ωB97M-V//ωB97X-D3(BJ) predicts that the gas-phase reaction Hf(CH3O)(MeCp)2(CH3) + SiH3NHSiH3 → Hf(N(SiH3)2)(MeCp)2(CH3) + CH3OH (second reactant: a molecular model of an imide bridge; surface modeled: silicon nitride) has a κ_Eck at 100 °C for the highest-lying TS of 1.6, a κ_Eck at 200 °C for the highest-lying TS of 1.3, a κ_Eck at 300 °C for the highest-lying TS of 1.2 and a κ_Eck at 400 °C for the highest-lying TS of 1.2.
ωB97M-V//ωB97X-D3(BJ) gives Ir(acac)(CO)2 + BCl3 → IrCl(CO)2 + BCl2OC(CH3)(CHC(CH3)(O)) (ligand exchange, gas phase) (acac: acetylacetonate) a κ_Eck at 100 °C for the highest-lying TS of 1, a κ_Eck at 200 °C for the highest-lying TS of 1, a κ_Eck at 300 °C for the highest-lying TS of 1 and a κ_Eck at 400 °C for the highest-lying TS of 1.
ωB97M-V//ωB97X-D3(BJ) gives the gas-phase reaction Mo(MeCp)(CO)(NO) + Si(OH)2(OSiH3)2 → MoH(OSi(OH)(OSiH3)2)(MeCp)(CO)(NO) (second reactant: a molecular model of a geminal silanol; surface modeled: silica) a κ_Eck at 100 °C for the highest-lying TS of 1, a κ_Eck at 200 °C for the highest-lying TS of 1, a κ_Eck at 300 °C for the highest-lying TS of 1 and a κ_Eck at 400 °C for the highest-lying TS of 1.
ωB97M-V//ωB97X-D3(BJ) predicts that the gas-phase reaction HfI4 + Si(OCH3)(OSiH3)3 → Hf(OSi(OSiH3)3)I3 + CH3I (second reactant: a molecular model of a methoxy group; surface modeled: silica) (remark: another of the model's groups binds in the highest saddle, which may lie too low) has a κ_Eck at 100 °C for the highest-lying TS of 1.3, a κ_Eck at 200 °C for the highest-lying TS of 1.1, a κ_Eck at 300 °C for the highest-lying TS of 1.1 and a κ_Eck at 400 °C for the highest-lying TS of 1.1.
ωB97M-V//ωB97X-D3(BJ) predicts that the gas-phase abstraction Ir(MeCp)(cod) + OH → Ir(cyclo[C(CH2)CHCHCHCH])(cod) + H2O (cod: 1,5-cyclooctadiene) has a κ_Eck at 100 °C for the highest-lying TS of 1, a κ_Eck at 200 °C for the highest-lying TS of 1, a κ_Eck at 300 °C for the highest-lying TS of 1 and a κ_Eck at 400 °C for the highest-lying TS of 1.
ωB97M-V//ωB97X-D3(BJ) predicts that the insertion channel of the gas-phase SiH2 + MoO2Br2 reaction leading to MoO2(SiH2Br)Br has a κ_Eck at 100 °C for the highest-lying TS of 1, a κ_Eck at 200 °C for the highest-lying TS of 1, a κ_Eck at 300 °C for the highest-lying TS of 1 and a κ_Eck at 400 °C for the highest-lying TS of 1.
ωB97M-V//ωB97X-D3(BJ) predicts that the gas-phase oxidative addition of NH3 to Pt(CH3)2(CO)2 to form PtH(CH3)2(NH2)(CO)2 has a κ_Eck at 100 °C for the highest-lying TS of 4.3, a κ_Eck at 200 °C for the highest-lying TS of 2.3, a κ_Eck at 300 °C for the highest-lying TS of 1.7 and a κ_Eck at 400 °C for the highest-lying TS of 1.5.
ωB97M-V//ωB97X-D3(BJ) gives the gas-phase reaction SiCl3(CH2CH2CH3) + Si(OOH)(OSiH3)3 → Si(OSiH3)3(OOSiCl2(CH2CH2CH3)) + HCl (second reactant: a molecular model of a hydroperoxide; surface modeled: silica) a κ_Eck at 100 °C for the highest-lying TS of 1, a κ_Eck at 200 °C for the highest-lying TS of 1, a κ_Eck at 300 °C for the highest-lying TS of 1 and a κ_Eck at 400 °C for the highest-lying TS of 1.
ωB97M-V//ωB97X-D3(BJ) gives the gas-phase reaction Hf(CH3)2Cp2 + SiH(OSiH3)3 → HfH(CH3)Cp2 + Si(CH3)(OSiH3)3 (second reactant: a molecular model of a hydride; surface modeled: silica) a κ_Eck at 100 °C for the highest-lying TS of 1, a κ_Eck at 200 °C for the highest-lying TS of 1, a κ_Eck at 300 °C for the highest-lying TS of 1 and a κ_Eck at 400 °C for the highest-lying TS of 1.
ωB97M-V//ωB97X-D3(BJ) gives the gas-phase reaction MoO2Br2 + Si(NH2)(OSiH3)3 → MoO(NHSi(OSiH3)3)(OH)Br2 (second reactant: a molecular model of an amino group on oxide; surface modeled: silicon oxynitride) (remark: another of the model's groups binds in the highest saddle, which may lie too low) a κ_Eck at 100 °C for the highest-lying TS of 3.1, a κ_Eck at 200 °C for the highest-lying TS of 1.9, a κ_Eck at 300 °C for the highest-lying TS of 1.5 and a κ_Eck at 400 °C for the highest-lying TS of 1.4.
ωB97M-V//ωB97X-D3(BJ) predicts that the gas-phase reaction MoOCl4 + B(OH)(OSiH3)2 → MoO(OB(OSiH3)2)Cl3 + HCl (second reactant: a molecular model of boron's hydroxyl; surface modeled: silica) has a κ_Eck at 100 °C for the highest-lying TS of 1.6, a κ_Eck at 200 °C for the highest-lying TS of 1.3, a κ_Eck at 300 °C for the highest-lying TS of 1.2 and a κ_Eck at 400 °C for the highest-lying TS of 1.2.
ωB97M-V//ωB97X-D3(BJ) gives the gas-phase silylation MoO2Br2 + SiH2Cl2 → MoO2(SiHCl2)Br + HBr a κ_Eck at 100 °C for the highest-lying TS of 1.1, a κ_Eck at 200 °C for the highest-lying TS of 1.1, a κ_Eck at 300 °C for the highest-lying TS of 1.1 and a κ_Eck at 400 °C for the highest-lying TS of 1.